crystal; space group; case; functional; volume [Å3/atom]
La3Au3Bi4 intermetallic; I-43d, no. 220; at p = 2 GPa; hybrid DFT (HSE06); 27.0